With rVV10, we obtain for HfTiSe4 [P2/m] (+1% biaxial strain in the (100) plane) a lowest zone-centre optic mode frequency (negative when imaginary) of -82.39 1/cm.